polar orthorhombic hafnium oxide in Pca21, Ta-Y pair (TaHf–YHf), charge +1, spin 1/2, about C1 symmetry, nucleus: Ta with 7 O at 1.92 to 2.25 Å, part of the defect, 4.84 Å from the atom with the most spin / DD-PBE0 on HSE06 geometries (remark: the electron may be partly the host's own) / spin density integrated over the atom's Voronoi cell: 0.000 electrons
SnO2(110) (rutile, fluorinated, F coverage 9.3 nm⁻²), reaction Sn* + 4 F* + Ga(NMe2)3(g) → Sn vacancy + SnF3(NMe2)(g) + GaF(NMe2)2(g) at a top Sn atom (originally bonded to 5 O and 1 F), 1.29 nm² surface cell / ωB97M-V//r2SCAN+rVV10 (remark: r2SCAN+rVV10 missed its lab check on which materials etch; sensitive to the slab's thickness) / overall energy of reaction per atom etched: 5.57 eV
CH3CH(CH3)OH(ads) → CH3C(CH3)OH(ads) + H(ads) on MeCp-covered Ru(0001) (1.9 MeCp/nm²), surface cell area 1.59 nm² / harmonic transition-state theory on RPBE//rev-vdW-DF2 (remark: may be too fast, as any rise to the separated fragments isn't counted; the reactant is unbound in this method, so this means little) / lg(k_fwd/s⁻¹) at 200 °C: 0.0 / lg(k_fwd/s⁻¹) at 300 °C: 2.2 / lg(k_fwd/s⁻¹) at 400 °C: 3.8
α-cristobalite SiO2(101) (4.9 F/nm²) with 4.9 HF/nm² added, recoil ejection of H from the surface, kick along the outward normal to the H atom and not to its ligands, which has 1 H-F bond to the surface or its ligands and lies 1.16 Å below the highest atom, 1.63 nm² cell at 0 K / r2SCAN molecular dynamics (remark: not checked against measurements; may be off, as the trajectory didn't conserve energy well) / energy threshold for recoil-induced ejection (E_thr): 7.25 eV / minimum recoil energy for ejection over the removal energy at frozen geometry: 1.13
ZnTe (F-43m) at a substitutional Cu doping level of 5.6×10²⁰ cm⁻³ (Zn-site dopant fraction x = 3.12%), periodically repeated neutral impurity, at the pure host's r2SCAN+rVV10 lattice constants, SOC not included / LAK on r2SCAN geometries (remark: not checked against measurements) / doped-to-undoped band velocity ratio at the Fermi surface, corrected for supercell band folding: 0.91 / Fermi-surface spectral weight of the unfolded band: 73 % / Cu band character at E_F: 17 % / percentage contribution of the replaced atom to the undoped band at the Fermi level: 0.6 %
third intermediate in the aqueous cleavage of the Y-O bond of YF2(H2O)-OY(OH)2(H2O) (a cluster model of Y2O3) by H2O2 (keeping its O-O bond), 3 further explicit waters, etchant at 1 mol/L, a path on which the metal first binds the new group; at this point: with the bond whole and a new group other than water on the metal / ωB97M-V/SMD//B3LYP-D4 / WBI of the Y–O bond to the leaving group: 0.39 / IAO charge on the central Y atom: 1.37 e / q_IAO(leaving O): -0.87 e
MoC (molybdenum monocarbide) in P-6m2, F diffusing interstitially, via kick-out of C by F, at the rate-limiting saddle point for 3D diffusion, F coordinated by 4 Mo and 3 C, host C off-lattice / r²SCAN / Bader charge on F: -0.76 e / volume of the F atom's Bader basin: 7.1 Å^3
wurtzite AlN in P63mc, Re on Al's site, charge -1, spin 5/2, about C3v symmetry / r2SCAN on HSE06 geometries / sum of Al atomic spin populations: 0.50 electrons / sum of N atomic spin populations: 1.14 electrons / sum of Re atomic spin populations: 3.36 electrons
Al7BN8 in Cm, Ce on Al's site, an ordered alloy, on the 4b site with 4 N neighbours at a mean 1.90 Å / DD-RSH-CAM / nearest-neighbour Ce–N distance, charge state -1: 2.25 Å / Ce off-site displacement, q = -1: 0.28 Å / nearest-neighbour Ce–N distance, charge state -2: 2.26 Å / Ce off-site displacement, q = -2: 0.29 Å
monoclinic gallium oxide, Os substituting for Ga (OsGa), charge +1, spin 1, on the Ga site with 6 O at a mean 2.00 Å, about Cs symmetry, nucleus: Ga with 4 O at 1.82 to 1.88 Å, 3.38 Å from the atom with the most spin, mean of 2 alike / DD-PBE0 on HSE06 geometries (remark: the sign means little, as η is near 1) / nuclear quadrupole coupling constant (NQCC) of gallium-69: -22.7 MHz
4H-silicon carbide, Pd substituting for Si (PdSi), 4H polytype, charge -2, spin 1, on the hexagonal site of Si, about C3v symmetry, nucleus: Si with 4 C at 1.81 to 1.91 Å, 3.1 Å from the atom with the most spin, mean of 3 alike / r2SCAN on HSE06 geometries (remark: the ground state is unsure) / spin density integrated over the atom's Voronoi cell: 0.004 electrons
theta-Al2O3 in C2/m, Mg on Al's site next to Mg on Al's site, charge 0, spin 1, on the Al site with 6 O at a mean 1.93 Å and the Al site with 6 O at a mean 1.93 Å, about Ci symmetry, nucleus: Al with 6 O at 1.87 to 1.96 Å, 1.96 Å from the atom with the most spin, mean of 2 alike / PBEsol on HSE06 geometries / ²⁷Al quadrupolar coupling constant: 3.37 MHz / spin density integrated over the atom's Voronoi cell: -0.004 electrons